## clean Ru(0001), surface Ru atom (bonded to H and 9 Ru, and to 2 C of the adsorbate; 0.1 Å above the adsorbate-free surface's top heavy atom) beside intact adsorbed 3-hexyne, adsorbed at an areal density of 0.99/nm²
RPBE ΔSCF on r2SCAN+rVV10 geometries results
remark: its lab check passed, but had no case like this
binding energy of the Ru 3d5/2 photoemission line (zero at the Fermi level, calibrated using one measured line): 279.81 eV
Ru 3d5/2 BE shift from the substrate signal: -0.18 eV